First-principles data

crystal & system & method & remark & harmonic wavenumber [cm-1] \\
\hline
hydroxylated (101) face of α-cristobalite SiO$_2$ with 4.9 OH nm⁻² present as single silanols & band of the C-C stretch of CH bonded to two C (mixed with the bend of CH bonded to two C; the 2nd highest in wavenumber of 4 such; one mode per cell) at the reacting site after the step O-H* + SiPh(OMe)3 → O-SiPh(OMe)2* + MeOH, computational cell 1.6 nm² in area & PBEsol & such values missed their lab check in r2SCAN+rVV10; the product may have lower forms & 1353 \\